With r²SCAN, we obtain for Sb-doped Si₃Ge (P-4m2, 2.08% of Si sites substituted, 7.5×10²⁰ cm⁻³) (ordered alloy, periodic array of neutral dopants, site beside 2 Si and 2 Ge, at the undoped r2SCAN lattice, site symmetry mm2) (remark: the same calculation in HSE06 missed its lab check; another form is close in energy, and other methods may prefer it) a relative change in optical effective mass due to spin-orbit coupling for the undoped host with rigid bands at the same electron density of 0.0 %.
With r²SCAN, we obtain for diamond-structure Ge (Fd-3m) in which Bi replaces 0.781% of the atoms (N_Bi = 3.4×10²⁰ cm⁻³) (periodic array of neutral dopants, at the undoped r2SCAN lattice, conduction band edge taken at L) (remark: the same calculation in HSE06 missed its lab check) a relative change in optical effective mass due to spin-orbit coupling for the undoped host with rigid bands at the same electron density of 0.0 %.
With r²SCAN, we obtain for P-doped 3C-SiC (F-43m) with 6.25% of the Si sites substituted (3.0×10²¹ cm⁻³) (periodically doped with neutral impurities, r2SCAN cell parameters from before doping) (remark: the same calculation in HSE06 missed its lab check) a relative change in optical effective mass due to spin-orbit coupling for the undoped host with rigid bands at the same electron density of 0.0 %.
Calculations on P42/mnm SnO₂ containing 5.7×10²⁰ Cl atoms/cm³ in place of 1.04% of the O atoms (periodic array of neutral dopants, at the undoped r2SCAN lattice, site symmetry mm2) with r²SCAN (remark: the same calculation in HSE06 missed its lab check; another form is close in energy, and other methods may prefer it) yield a relative change in optical effective mass due to spin-orbit coupling for the undoped host with rigid bands at the same electron density of 0.0 %.
Calculations on O-substituted GaN (P63mc, N-site dopant fraction 2.78%, dopant concentration 1.2×10²¹ cm⁻³) (periodically doped with neutral impurities, r2SCAN cell parameters from before doping) with r²SCAN (remark: the same calculation in HSE06 missed its lab check) yield a relative change in optical effective mass due to spin-orbit coupling for the undoped host with rigid bands at the same electron density of 0.0 %.
With r²SCAN, we obtain for InAs (F-43m) with Se on 1.56% of the As sites (2.8×10²⁰ cm⁻³) (periodic array of neutral dopants, at the undoped r2SCAN+rVV10 lattice) (remark: the same calculation in HSE06 missed its lab check) a relative change in optical effective mass due to spin-orbit coupling for the undoped host with rigid bands at the same electron density of 0.0 %.
With r²SCAN, we obtain for diamond-structure Ge (Fd-3m) in which Al replaces 1.56% of the atoms (N_Al = 6.8×10²⁰ cm⁻³) (periodic array of neutral dopants, at the undoped r2SCAN lattice, conduction band edge taken at L) (remark: the same calculation in HSE06 missed its lab check) a Δm*_opt/m*_opt due to SOC (undoped host, rigid bands, same p) of 14 %.
With r²SCAN, we obtain for SiGe (F-43m) with In on 6.25% of the Si sites (1.5×10²¹ cm⁻³) (ordered alloy, periodic array of neutral dopants, at the undoped r2SCAN lattice) (remark: the same calculation in HSE06 missed its lab check) a Δm*_opt/m*_opt due to SOC (undoped host, rigid bands, same p) of 5 %.
With r²SCAN on r²SCAN+rVV10 geometries, we obtain for 2H-WS2 (P63/mmc) with V on 12.5% of the W sites (2.3×10²¹ cm⁻³) (bulk layered crystal, periodic array of neutral dopants, at the undoped r2SCAN+rVV10 lattice) (remark: the same calculation in HSE06 missed its lab check) a Δm*_opt/m*_opt due to SOC (undoped host, rigid bands, same p) of 0.0 %.
With r²SCAN on r²SCAN+rVV10 geometries, we obtain for 2H-MoSe₂ (P63/mmc) containing 2.0×10²¹ cm⁻³ substitutional As_Se defects (6.25% of Se sites) (layered bulk crystal, periodically repeated neutral dopants, lattice parameters fixed at the undoped r2SCAN+rVV10 values) (remark: the same calculation in HSE06 missed its lab check) a Δm*_opt/m*_opt due to SOC (undoped host, rigid bands, same p) of 5 %.
Calculations on diamond-structure Ge (Fd-3m) in which In replaces 1.56% of the atoms (N_In = 6.8×10²⁰ cm⁻³) (periodic array of neutral dopants, at the undoped r2SCAN lattice, conduction band edge taken at L) with r²SCAN (remark: the same calculation in HSE06 missed its lab check) yield a Δm*_opt/m*_opt due to SOC (undoped host, rigid bands, same p) of 14 %.
With r²SCAN, we obtain for Si-substituted GaN (P63mc, Ga-site dopant fraction 1.39%, dopant density 6.1×10²⁰ cm⁻³) (periodically doped with neutral impurities, r2SCAN cell parameters from before doping) (remark: the same calculation in HSE06 missed its lab check) a relative change in optical effective mass due to spin-orbit coupling for the undoped host with rigid bands at the same electron density of 0.0 %.
With r²SCAN on r²SCAN+rVV10 geometries, we obtain for 2H-WS₂ (P63/mmc) containing 2.3×10²¹ cm⁻³ substitutional As_S defects (6.25% of S sites) (layered bulk crystal, periodically repeated neutral dopants, lattice parameters fixed at the undoped r2SCAN+rVV10 values) (remark: the same calculation in HSE06 missed its lab check) a Δm*_opt/m*_opt due to SOC (undoped host, rigid bands, same p) of 0.0 %.
Calculations on 4H-SiC (P63mc) with Ga on 2.78% of the Si sites (1.3×10²¹ cm⁻³) (periodic array of neutral dopants, site beside 4 C (hexagonal), at the undoped r2SCAN lattice, site symmetry 3m) with r²SCAN (remark: the same calculation in HSE06 missed its lab check; another form is close in energy, and other methods may prefer it) yield a Δm*_opt/m*_opt due to SOC (undoped host, rigid bands, same p) of 0.0 %.
With r²SCAN on r²SCAN+rVV10 geometries, we obtain for V-substituted 2H-WS₂ (P63/mmc, 4.17% of W replaced, N_V = 7.7×10²⁰ cm⁻³) (layered bulk crystal, periodically repeated neutral dopants, lattice parameters fixed at the undoped r2SCAN+rVV10 values) (remark: the same calculation in HSE06 missed its lab check) a Δm*_opt/m*_opt due to SOC (undoped host, rigid bands, same p) of 0.0 %.
With r²SCAN, we obtain for diamond-structure Ge (Fd-3m) in which In replaces 1.85% of the atoms (N_In = 8.1×10²⁰ cm⁻³) (periodic array of neutral dopants, at the undoped r2SCAN lattice, conduction band edge taken at L) (remark: the same calculation in HSE06 missed its lab check) a Δm*_opt/m*_opt due to SOC (undoped host, rigid bands, same p) of 13 %.